## isolated In adatom at a close-packed step edge of Rh(100)
transition-state theory on r²SCAN+rVV10 with PBEsol's prefactor results
remark: this method missed its lab check on barriers; the program warned about an electronic state; the slab's magnetism may be an artefact
k_hop,down per path (T = 25 °C): 0.057 s⁻¹
k_hop,down per path (T = 100 °C): 34 s⁻¹
k_hop,down per path (T = 250 °C): 48000 s⁻¹
k_hop,down per path (T = 400 °C): 2.7e+06 s⁻¹

## isolated Zn adatom at a close-packed step edge of Cu(100)
transition-state theory on r²SCAN+rVV10 results
remark: this method missed its lab check on barriers
k_hop,down per path (T = 25 °C): 18000 s⁻¹
k_hop,down per path (T = 100 °C): 900000 s⁻¹
k_hop,down per path (T = 250 °C): 7.7e+07 s⁻¹
k_hop,down per path (T = 400 °C): 9e+08 s⁻¹

## single Nb adatom at an A step (with a square microfacet) of Pt(111)
transition-state theory on r²SCAN+rVV10 with PBEsol's prefactor results
remark: this method missed its lab check on barriers; the adatom is metastable, as it's lower once it enters or rearranges the surface; the program warned about an electronic state; the slab's magnetism may be an artefact
k_hop,down per path (T = 25 °C): 6.5e-08 s⁻¹
k_hop,down per path (T = 100 °C): 0.00061 s⁻¹
k_hop,down per path (T = 250 °C): 21 s⁻¹
k_hop,down per path (T = 400 °C): 6700 s⁻¹

## a single Fe adatom at an A step (with a square microfacet) of Ag(111)
transition-state theory on PBEsol with r²SCAN+rVV10's prefactor results
remark: the same calculation in r2SCAN+rVV10 missed its lab check on barriers
k_hop,down per path (T = 25 °C): 63 s⁻¹
k_hop,down per path (T = 100 °C): 8700 s⁻¹
k_hop,down per path (T = 250 °C): 2.4e+06 s⁻¹
k_hop,down per path (T = 400 °C): 5.3e+07 s⁻¹

## one Ti adatom at the triangular-microfaceted B step of the Hf(0001) surface
transition-state theory on RPBE with PBEsol's prefactor results
remark: the same calculation in r2SCAN+rVV10 missed its lab check on barriers; functionals disagree on its spin
k_hop,down per path (T = 25 °C): 2.9e-07 s⁻¹
k_hop,down per path (T = 100 °C): 0.0017 s⁻¹
k_hop,down per path (T = 250 °C): 34 s⁻¹
k_hop,down per path (T = 400 °C): 8100 s⁻¹